{"compound": "gaseous bis(1-dimethylamino-2-methyl-2-propoxo)tin (Sn(dmamp)2)", "system": "Sn atom (bonded to 2 O and 2 N), one molecule in free space", "method": "r2SCAN+rVV10", "shortest bond length Sn-O [Å]": 2.05, "longest bond length Sn-O [Å]": 2.06, "shortest bond length Sn-N [Å]": 2.52, "longest bond length Sn-N [Å]": 2.54}